| formula | system | theory | remark | log10 of the net turnover frequency in s⁻¹ at 150 °C, neglecting competing reactions | log10 of the net turnover frequency in s⁻¹ at 250 °C, neglecting competing reactions | log10 of the net turnover frequency in s⁻¹ at 350 °C, neglecting competing reactions |
|---|---|---|---|---|---|---|
| amorphous HfO₂ surface with an OH density of 6.7 nm⁻² | reaction O-H* + Hf(NO3)4 → O-Hf(NO3)3* + HNO3 at a full inhibitor layer of bis(dimethylamino)dimethylsilane (bound by SiMe2(NMe2)2 + H* → SiC4H12N* + C2H7N; 1.7 per nm²), 1.19 nm² cell, gas at 10 Pa | transition-state theory on rev-vdW-DF2//r2SCAN+rVV10 | not checked against measurements; an unconfirmed saddle; one patch of a glass that a learned potential made; with estimated vibrations | 1.9 | 0.8 | 0.1 |